formula  space group  method  result
Nb8Ag  I4/mmm  DFT-PBEsol  lowest optical phonon frequency at Γ (imaginary shown as negative) 105.8 cm-1
Al2Se2Te  I4_1md  DFT-PBEsol  lowest optical phonon frequency at Γ (imaginary shown as negative) 43.93 cm-1; relative permittivity εr (electronic contribution, averaged over directions) 6.274; long-wavelength refractive index n∞ averaged over polarisation directions 2.505; ne − no -0.080